Computed values

compound; space group; case; functional; remark; result
B2 LaMg; Pm-3m, cubic; -; DFT-PBEsol; -; "mean density of states in a window of roughly ±0.2 eV centred on EF 0.999 states/eV per atom; mean Fermi velocity ⟨vF⟩ 3.646 10⁵ m/s"
KMnP; P4/nmm, tetragonal; -; DFT-PBEsol; doubtful; mean density of states in a window of roughly ±0.2 eV centred on EF 0.505 states/eV per atom
TiB2; P6/mmm, hexagonal; at the lattice parameters of HfB2; DFT-r2SCAN; -; mean density of states in a window of roughly ±0.2 eV centred on EF 0.149 states/eV per atom
Hf3S2Se3Te; P3m1, trigonal; (0001) plane strained biaxially by -1.2%; r2SCAN+D3(BJ); -; "mean density of states in a window of roughly ±0.2 eV centred on EF 0.125 states/eV per atom; strain energy Es 3.515 meV per atom; mean in-plane stress σ∥ (positive = tensile) -1.654 GPa"
Hg2PF; R3m; -; DFT-PBEsol; -; mean density of states in a window of roughly ±0.2 eV centred on EF 0.215 states/eV per atom
Ti2CNb; R-3m, rhombohedral; at a pressure of 2 GPa; DFT-PBE; -; "mean density of states in a window of roughly ±0.2 eV centred on EF 1.036 states/eV per atom; mean Fermi velocity ⟨vF⟩ 2.734 10⁵ m/s"
CaF2-type CoSi2; -; (001) plane strained biaxially by -3%; DFT (LDA); -; "mean density of states in a window of roughly ±0.2 eV centred on EF 0.346 states/eV per atom; mean Fermi velocity ⟨vF⟩ 7.248 10⁵ m/s"
NbN; Fm-3m; on the lattice of ZrN; rVV10; -; mean density of states in a window of roughly ±0.2 eV centred on EF 0.622 states/eV per atom
HfTiN2; P4/mmm; -; DFT-r2SCAN; -; "mean density of states in a window of roughly ±0.2 eV centred on EF 0.399 states/eV per atom; mean Fermi velocity ⟨vF⟩ 7.591 10⁵ m/s; modulus of rigidity (Hill average) 183.9 GPa; E_VRH 455.1 GPa; single-crystal elastic constant C11 530.6 GPa; single-crystal elastic constant C12 212.7 GPa"
Rh3Si2; P-3m1, trigonal; (0001) plane strained biaxially by +1%; LAK; -; "mean density of states in a window of roughly ±0.2 eV centred on EF 0.242 states/eV per atom; strain energy Es 2.531 meV per atom; mean in-plane stress σ∥ (positive = tensile) 2.896 GPa"
ZrCrN2; P4/mmm, tetragonal; -; DFT (LDA); -; "mean density of states in a window of roughly ±0.2 eV centred on EF 0.342 states/eV per atom; mean Fermi velocity ⟨vF⟩ 5.961 10⁵ m/s; spin polarisation near the Fermi level 17.95 %; maximum site-projected spin moment 2.823 μ_B"
Ag3CuNi2Sn2; P-4m2, tetragonal; (001) plane strained biaxially by +1.6%; BLYP; doubtful: it relaxed to a cell whose proportions differ from the given one's by over 8%; "mean density of states in a window of roughly ±0.2 eV centred on EF 0.550 states/eV per atom; strain energy Es 0.684 meV per atom; mean in-plane stress σ∥ (positive = tensile) 0.425 GPa"
B2 CoGa; Pm-3m; -; vdW-DF-cx; -; "mean density of states in a window of roughly ±0.2 eV centred on EF 0.743 states/eV per atom; mean Fermi velocity ⟨vF⟩ 2.616 10⁵ m/s"
VNbC2; P-6m2; on the lattice of TaNbC2; rSCAN; -; "mean density of states in a window of roughly ±0.2 eV centred on EF 0.623 states/eV per atom; mean Fermi velocity ⟨vF⟩ 4.121 10⁵ m/s"
HfPt2NiSi4; Pm, monoclinic; -; LAK; -; mean density of states in a window of roughly ±0.2 eV centred on EF 0.372 states/eV per atom
In2AlAsSb2; F222; -1.5% biaxial strain in the (001) plane; DFT (LDA); -; mean density of states in a window of roughly ±0.2 eV centred on EF 0.397 states/eV per atom